Calculated properties

r2SCAN predicts that Cs2Bi2O5 (P1) (ε_[100] = -2.25%, uniaxial) has an energy relative to the unstrained cell of 2.775 meV/atom and a uniaxial stress, positive in tension of -1.690 GPa. r2SCAN predicts that Al2Se2Te (I41md) (-4.5% uniaxial strain along [100], other dimensions held) has an energy relative to the unstrained cell of 12.41 meV/atom and a uniaxial stress, positive in tension of -3.176 GPa. PET-OMAD-S (machine-learned potential) predicts that AlBNP (P3m1) (+1.5% (0001) biaxial strain) has an energy relative to the unstrained cell of 6.166 meV/atom and a mean in-plane stress, positive in tension of 5.591 GPa. optB86b-vdW predicts that Sb2S2Se (R-3m) (-2.25% (0001) biaxial strain) (remark: doubtful) has an energy relative to the unstrained cell of 8.255 meV/atom. MACE-MPA-0 (machine-learned potential) gives Cs4TlBr5 (I4) (+0.5% (001) biaxial strain) an energy relative to the unstrained cell of 0.182 meV/atom and a mean in-plane stress, positive in tension of 0.120 GPa. SevenNet-l3i5 (machine-learned potential) gives Pb2CdS2Se (Cm) (under biaxial strain of +3% in the (001) plane, other dimensions fixed) an energy relative to the unstrained cell of 10.53 meV/atom and a mean in-plane stress, positive in tension of 1.716 GPa. PBEsol gives Zn3In2O6 (R3m) (+1.5% (0001) biaxial strain) an energy relative to the unstrained cell of 4.835 meV/atom and a mean in-plane stress, positive in tension of 3.944 GPa. r2SCAN-L predicts that CsTiO6Cl (P312) (+1.2% biaxial strain in the (0001) plane) has an energy relative to the unstrained cell of 2.693 meV/atom and a mean in-plane stress, positive in tension of 2.642 GPa. PET-OMAD-S (machine-learned potential) gives TiRh2 (Cmmm) (+1% biaxial strain in the (001) plane) an energy relative to the unstrained cell of 2.505 meV/atom and a mean in-plane stress, positive in tension of 2.796 GPa. PBEsol gives La2Ag4ZnIn3 (Amm2) (+4.5% shear strain between [100] and [010]) an energy relative to the unstrained cell of 4.065 meV/atom and a shear stress of 1.279 GPa. MACE-MPA-0+D3(BJ) (machine-learned potential) gives BiSBr (P21/m) (-1.6% biaxial strain in the (100) plane) an energy relative to the unstrained cell of 2.408 meV/atom and a mean in-plane stress, positive in tension of -0.808 GPa. PBEsol gives scheelite-type CaMoO4 (I41/a) (+3% uniaxial strain along [110], other dimensions held) an energy relative to the unstrained cell of 4.631 meV/atom and a uniaxial stress, positive in tension of 3.632 GPa.